Simulation summary

Task: estimate the RPBE-D3//r2SCAN+rVV10 result for SiHCl3 on the 2×1 Si(100) surface, each dimer half OH- and half H-terminated, with the OH ends all on one side of the row (intact molecule, surface coverage 0.85 nm^-2) (remark: not checked against measurements; at best metastable, as a reacted form is lower in r2SCAN+rVV10).
Answer: binding energy to the surface (negative if bound) -0.39 eV

Q: What does vdW-DF2 give for (dimethylamino)silane on clean Al(111) (intact molecule, surface coverage 0.91 nm^-2) (remark: the same calculation in r2SCAN+rVV10 missed its lab check)?
A: The binding energy to the surface (negative if bound) is -0.40 eV.

Q: What does HSE06-D3//r2SCAN+rVV10 give for Sn(NMe2)4 adsorbed on fluorinated monoclinic HfO2(001), with 7.6 bridging F per nm² (coverage 0.95 per nm², intact) (remark: not checked against measurements; one of several forms of this termination; the surface is metastable, as it has a lower form)?
A: The binding energy to the surface (negative if bound) is -2.97 eV.

Task: estimate the optB88-vdW//rev-vdW-DF2 result for WF4_ads on tungsten (110) (remark: the same calculation in rev-vdW-DF2 missed its lab check).
Answer: ΔE_ads (negative for stable adsorption) -4.33 eV and reaction energy of formation from solid tungsten, gaseous HF and gaseous H2 -4.42 eV